Calculated properties

[rev-vdW-DF2] reaction Ta(NH3)(Cp)* → Ta(NH3)* + (Cp)* on N-terminated ε-TaN(10-11) (remark: the barrier may be far too high, as the path may not begin at the reactant's lowest pose; DFT didn't follow the whole path): tantalum-carbon distance in the activated complex (bond being broken) = 3.30 angstrom, magnitude of the imaginary frequency at the transition state in the rigid-slab approximation = 25 cm⁻¹, net atomic Bader charges summed over the adsorbate in the transition state = 0.51 e, ZPE difference between transition state and initial state = 0.02 eV